Computed values

Formula & Functional & Reaction enthalpy at 298 K [kJ/mol] \\
\hline
the gas-phase protolysis SiH3N(CH3)2 + CH3CH2OH → SiH3OCH2CH3 + HN(CH3)2 & r2SCAN-D4//ωB97X-D3(BJ) & -43.4 \\